DFT results

At the r2SCAN meta-GGA level, the (100) face of PtNi<sub>3</sub>Al<sub>4</sub> (Cmmm) (slab thickness = 11.6 Å) shows a density of states within about 0.2 eV of the Fermi energy of 0.466 states/eV per atom.
At the GGA-PBE level, the (111) face of CaF2-type CoSi<sub>2</sub> (slab thickness = 15.3 Å) shows a density of states within about 0.2 eV of the Fermi energy of 0.457 states/eV per atom.
At the GGA-PBE level, a (100) surface slab of NiGe (thickness of about 8 Å, with substitution of the outermost Ge by Al) shows a density of states within about 0.2 eV of the Fermi energy of 0.549 states/eV per atom.
At the r2SCAN meta-GGA level, the (100) face of RuCoSi<sub>2</sub> (P2<sub>1</sub>) (slab thickness = 4.6 Å) shows a density of states within about 0.2 eV of the Fermi energy of 0.591 states/eV per atom, a spin polarization ratio near the Fermi energy of -21.02 % and a largest on-site spin moment of 1.048 μ_B.
At the PBE+D3 level, an atomically thin sheet of LaTe<sub>3</sub> (Cmcm) (2 ML) (remark: doubtful) shows a density of states within about 0.2 eV of the Fermi energy of 0.278 states/eV per atom.
At the DFT-LDA level, the (110) surface of Heusler MnCo2Sb (Fm-3m) (8.4 Å film) shows a density of states within about 0.2 eV of the Fermi energy of 0.624 states/eV per atom, a spin polarization ratio near the Fermi energy of 6.84 % and a largest on-site spin moment of 3.949 μ_B.
At the vdW-DF2 level, Fe<sub>3</sub>Ni<sub>2</sub> (R-3m) shows a density of states within about 0.2 eV of the Fermi energy of 1.008 states/eV per atom, a spin polarization ratio near the Fermi energy of -69.15 % and a largest on-site spin moment of 2.623 μ_B. Measurements on Fe0.6Ni0.4 (alloy, Fm-3m) find an ordered moment of 2.44 μB (polycrystal, for Fe, 298 K, disordered, neutron scattering).
According to DFT-LDA, a (111) surface slab of Cr (thickness of about 11 Å, with substitution of the outermost Cr by Co) has a density of states within about 0.2 eV of the Fermi energy of 1.208 states/eV per atom and a largest on-site spin moment of 0.000 μ_B.
According to DFT-LDA, a (001) surface slab of TiCu<sub>2</sub> (thickness ≈ 9 Å, indices referred to the ordered cell, Ru substituted for the outermost Cu) has a density of states within about 0.2 eV of the Fermi energy of 0.802 states/eV per atom.
At the GGA-PBEsol level, the (100) face of LiSc (P4/nmm) (slab thickness = 8.0 Å) shows a density of states within about 0.2 eV of the Fermi energy of 1.212 states/eV per atom.
At the PBE+D3(BJ) level, an atomically thin sheet of ordered NiSe<sub>0.5</sub>Te<sub>0.5</sub> (P4mm) (3 ML) shows a density of states within about 0.2 eV of the Fermi energy of 1.036 states/eV per atom.
According to GGA-PBE, the (101) surface of Zr2Ni (I4/mcm) (10.0 Å film) has a density of states within about 0.2 eV of the Fermi energy of 1.139 states/eV per atom.